Q: What does DFT-r2SCAN give for Ta (Im-3m) (in compression along [111], other stresses relaxed)?
A: The stiffness of the softest long-wavelength acoustic wave (at 8% compressive strain) is 33.3 GPa.

Q: What does DFT-r2SCAN give for hexagonal Si3N4 (P6_3/m, #176) (β-Si3N4 prototype, balanced biaxial tensile strain in (10-10), Poisson relaxation allowed along the normal)?
A: The stiffness of the softest long-wavelength acoustic wave (at 13% biaxial strain) is 53.1 GPa.

Task: estimate the DFT-r2SCAN result for tetragonal WSi2 (I4/mmm, #139) (C11b phase, under uniaxial tensile stress along [101]).
Answer: stiffness of the softest long-wavelength acoustic wave (at 7.5% tensile strain) 129.4 GPa and stiffness of the softest long-wavelength acoustic wave (at 10% tensile strain) 94.4 GPa

Task: estimate the DFT-r2SCAN result for cubic W (Im-3m, #229) (under uniaxial strain perpendicular to (100), in-plane lattice parameters fixed).
Answer: stiffness of the softest long-wavelength acoustic wave (at 15% tensile strain) 27.1 GPa

Q: What does DFT-r2SCAN give for ZrO2 (P42/nmc) (tetragonal structure, in shear on (011) along [100], other stresses relaxed)?
A: The stiffness of the softest long-wavelength acoustic wave (at 3.5% shear strain) is -0.3 GPa.

Task: estimate the DFT-r2SCAN result for AlN (P63mc) (wurtzite structure, under a constant hydrostatic tension of 2 GPa, in tension along [0001], other stresses relaxed, stress and strain counted from the hydrostatic state).
Answer: stiffness of the softest long-wavelength acoustic wave (at 15% tensile strain) 16.6 GPa

Task: estimate the DFT-r2SCAN result for cubic TiN (Fm-3m, #225) (stretched along [111] with all other stress components relaxed to a constant 2 GPa hydrostatic tension, stress and strain in excess of their hydrostatic values) (remark: past the first instability in r2SCAN).
Answer: stiffness of the softest long-wavelength acoustic wave (at 15% tensile strain) 53.6 GPa, stiffness of the softest long-wavelength acoustic wave (at 22.5% tensile strain) -31.6 GPa and stiffness of the softest long-wavelength acoustic wave (at 35% tensile strain) -134.2 GPa

Task: estimate the DFT-r2SCAN result for monoclinic Ga2O3 (C2/m, #12) (β-Ga₂O₃ prototype, setting b < c < a, β = 104°, shear in the (100)[010] slip system, other σij = 0) (remark: past the first instability in r2SCAN).
Answer: stiffness of the softest long-wavelength acoustic wave (at 15.8% shear strain) -27.4 GPa

Task: estimate the DFT-r2SCAN result for CoSi2 (Fm-3m) (fluorite-type structure, in tension along [210], other stresses relaxed) (remark: past the first instability in r2SCAN).
Answer: stiffness of the softest long-wavelength acoustic wave (at 12.5% tensile strain) 17.6 GPa, stiffness of the softest long-wavelength acoustic wave (at 20% tensile strain) 12.5 GPa and stiffness of the softest long-wavelength acoustic wave (at 30% tensile strain) 24.9 GPa

Q: What does DFT-r2SCAN give for Al (Fm-3m) (in shear on (111) along [-1-12], other stresses relaxed)?
A: The stiffness of the softest long-wavelength acoustic wave (at 14% shear strain) is 18.9 GPa.

Q: What does DFT-r2SCAN give for hexagonal GaN (P6_3mc, #186) (WZ, (10-10)[0001] shear loading, other σij = 0) (remark: past the first instability in r2SCAN)?
A: The stiffness of the softest long-wavelength acoustic wave (at 35% shear strain) is -13.0 GPa.

Q: What does DFT-r2SCAN give for hexagonal Ru (P6_3/mmc, #194) (under uniaxial strain perpendicular to (11-20), in-plane lattice parameters fixed) (remark: past the first instability in r2SCAN)?
A: The stiffness of the softest long-wavelength acoustic wave (at 12% tensile strain) is 52.4 GPa and the stiffness of the softest long-wavelength acoustic wave (at 15% tensile strain) is 12.8 GPa.

Task: estimate the DFT-r2SCAN result for cubic Si (Fd-3m, #227) (tensile loading in the [210] direction, uniaxial stress state).
Answer: stiffness of the softest long-wavelength acoustic wave (at 20% tensile strain) 6.1 GPa

Task: estimate the DFT-r2SCAN result for cubic Ir (Fm-3m, #225) ([110] compression with full transverse and shear relaxation).
Answer: stiffness of the softest long-wavelength acoustic wave (at 8% compressive strain) 148.5 GPa and stiffness of the softest long-wavelength acoustic wave (at 10% compressive strain) 123.8 GPa

Q: What does DFT-r2SCAN give for NiAl (Pm-3m) (in shear on (110) along [001], other stresses relaxed)?
A: The stiffness of the softest long-wavelength acoustic wave (at 14% shear strain) is 16.4 GPa and the stiffness of the softest long-wavelength acoustic wave (at 17.5% shear strain) is 5.4 GPa.

Q: What does DFT-r2SCAN give for orthorhombic NiSi (Pnma, #62) (MnP-type, b < a < c, uniaxial tension along [110], all other stress components relaxed)?
A: The stiffness of the softest long-wavelength acoustic wave (at 12.5% tensile strain) is -1.0 GPa.

Task: estimate the DFT-r2SCAN result for CaF2 (Fm-3m) (fluorite-type structure, in tension along [110], other stresses relaxed) (remark: past the first instability in r2SCAN).
Answer: stiffness of the softest long-wavelength acoustic wave (at 12.5% tensile strain) 7.2 GPa and stiffness of the softest long-wavelength acoustic wave (at 20% tensile strain) -12.6 GPa

Q: What does DFT-r2SCAN give for cubic RuAl (Pm-3m, #221) (constant hydrostatic P = −2 GPa, (110)[001] shear, other σij relaxed, stress and strain referenced to the state under P alone) (remark: run without spin, though a magnetic state lies lower at the highest stress; past the first instability in r2SCAN)?
A: The stiffness of the softest long-wavelength acoustic wave (at 21% shear strain) is 13.7 GPa.

Q: What does DFT-r2SCAN give for cubic Cu (Fm-3m, #225) ((110)[1-10] shear loading, all other σij = 0)?
A: The stiffness of the softest long-wavelength acoustic wave (at 12.2% shear strain) is 12.8 GPa.

Task: estimate the DFT-r2SCAN result for C (Fd-3m) (in shear on (110) along [1-10], other stresses relaxed).
Answer: stiffness of the softest long-wavelength acoustic wave (at 35% shear strain) 81.2 GPa

Task: estimate the DFT-r2SCAN result for cubic Ge (Fd-3m, #227) ((001)[100] shear loading, all other σij = 0).
Answer: stiffness of the softest long-wavelength acoustic wave (at 21% shear strain) 17.4 GPa

Task: estimate the DFT-PBEsol result for cubic Ni (Fm-3m, #225) ((110)[1-10] shear loading, all other σij = 0).
Answer: stiffness of the softest long-wavelength acoustic wave (at 17.5% shear strain) 4.6 GPa

Q: What does DFT-r2SCAN give for AuAl2 (Fm-3m) (fluorite-type structure, in shear on (001) along [100], other stresses relaxed) (remark: the structure may change to another form before the highest stress)?
A: The stiffness of the softest long-wavelength acoustic wave (at 17.5% shear strain) is 8.8 GPa.

Q: What does DFT-r2SCAN give for Rh (Fm-3m) (under a constant hydrostatic tension of 2 GPa, in shear on (111) along [11-2], other stresses relaxed, stress and strain counted from the hydrostatic state)?
A: The stiffness of the softest long-wavelength acoustic wave (at 12.2% shear strain) is 27.4 GPa.

Q: What does DFT-r2SCAN give for orthorhombic TiSi2 (Fddd, #70) (C54 structure, axes b < a < c, in biaxial tension in (100), equal strains in the plane, free along its normal) (remark: past the first instability in r2SCAN)?
A: The stiffness of the softest long-wavelength acoustic wave (at 10% biaxial strain) is -194.8 GPa and the stiffness of the softest long-wavelength acoustic wave (at 12% biaxial strain) is -8.6 GPa.

Q: What does DFT-r2SCAN give for cubic InP (F-43m, #216) ((001)[100] shear loading, all other σij = 0)?
A: The stiffness of the softest long-wavelength acoustic wave (at 28% shear strain) is 3.4 GPa.

Q: What does DFT-r2SCAN give for MoSi2 (I4/mmm) (C11b structure, in biaxial tension in (110), equal strains in the plane, free along its normal)?
A: The stiffness of the softest long-wavelength acoustic wave (at 8% biaxial strain) is 104.4 GPa.

Q: What does DFT-r2SCAN give for hexagonal SiC (P6_3mc, #186) (4H polytype, pure shear stress on the (11-22) plane in the [-1-123] direction)?
A: The stiffness of the softest long-wavelength acoustic wave (at 28% shear strain) is 38.9 GPa.

Task: estimate the DFT-r2SCAN result for rhombohedral LiNbO3 (R3c, #161) (LiNbO3 prototype, [10-10] compression, all other stresses zero) (remark: past the first instability in r2SCAN).
Answer: stiffness of the softest long-wavelength acoustic wave (at 18% compressive strain) -13.9 GPa and stiffness of the softest long-wavelength acoustic wave (at 20% compressive strain) -40.5 GPa

Task: estimate the DFT-r2SCAN result for cubic Pt (Fm-3m, #225) ((111)[1-10] shear loading, all other σij = 0) (remark: a lower, probably false magnetic state was set aside).
Answer: stiffness of the softest long-wavelength acoustic wave (at 3.5% shear strain) 12.3 GPa

Q: What does DFT-r2SCAN give for cubic MgO (Fm-3m, #225) ((001)[100] shear loading, all other σij = 0)?
A: The stiffness of the softest long-wavelength acoustic wave (at 21% shear strain) is 21.9 GPa.